Simulation summary

Formula & Symmetry & Case & Method & Remark & Distance from the Er atom to its nearest neighbour, Se (charge -2) [Å] & Displacement of the Er atom from the lattice site (charge -2) [Å] \\
\hline
monoclinic arsenic triselenide & C2/m, #12 & Er_{As}, 4i lattice site, nearest-neighbour shell of 6 Se atoms, mean separation 2.68 Å & r2SCAN+rVV10 & this charge state isn't settled & 2.74 & 0.17 \\